Formula & System & Theory & Remark & Result \\
\hline
near-interface V_O, a-Al$_2$O$_3$ on bixbyite In$_2$O$_3$(001) & 0.1 Å into the bixbyite In2O3 from interface 2, total charge 0, reaction: the O vacancy + H2 → 2 H on its cations & HISS & one path at one site in one model; may include a change elsewhere in the stack; not checked against measurements & energy of the initial state with respect to the neutral site plus free H$_2$ 0.92 eV; E$_{FS}$ relative to neutral site + H$_2$(g) 0.34 eV \\
a regular Zn-O bond near the interface of amorphous HfO2 on amorphous InGaZn4O7 & 0.2 Å into the amorphous HfO2 from interface 1, total charge 0, reaction: Zn-O + H2 → Zn-H + H-O & r2SCAN+rVV10 & one path at one site in one model; an end point may not be fully relaxed; the reactants have a lower arrangement; not checked against measurements & energy of the initial state with respect to the neutral site plus free H$_2$ 1.82 eV \\
O monovacancy close to the am-Al$_2$O$_3$/beta-Ga$_2$O$_3$($\bar{2}$01) heterointerface & 0.7 Å into the amorphous Al2O3 from interface 2, total charge 0, reaction: the O vacancy + H2 → 2 H on its cations & HSE06 hybrid DFT & one path at one site in one model; not checked against measurements & energy of the initial state with respect to the neutral site plus free H$_2$ 1.68 eV; E$_{TS}$ relative to neutral site + H$_2$(g) 1.98 eV; E$_{FS}$ relative to neutral site + H$_2$(g) 0.10 eV \\
O vacancy near the interface of HfO$_2$/SiO$_2$ on Si(110) & 0.3 Å into the amorphous SiO2 from interface 1, the upper (110) face of Si against SiO2, total charge 0, reaction: Si-Si + H2 → Si-H + H-Si & HISS & one path at one site in one model; not checked against measurements & energy of the initial state with respect to the neutral site plus free H$_2$ 0.06 eV; E$_{TS}$ relative to neutral site + H$_2$(g) 1.21 eV; E$_{FS}$ relative to neutral site + H$_2$(g) -1.39 eV \\